Calculations on the band of the umbrella of CH3 bonded to Si (3 modes per cell) at the reacting site after the step O-H* + SiMe3(NMe2) → O-SiMe3* + HNMe2 on (0001) surface of α-quartz SiO2 bearing 9.7 geminal silanols per nm² (lateral cell size 1.4 nm²) with PBEsol (remark: not checked against measurements; the product may have lower forms; rough, from few k-points) yield an infrared band strength per cell, summed over the two in-plane axes of 110 km/mol.